DFT results

InBiO2 in P4mm
functional: DFT (r2SCAN)
formation energy: -1.17 eV/atom

Pb2CGe in P-4m2, #115
functional: DFT-PBE
formation energy: 0.99 eV/atom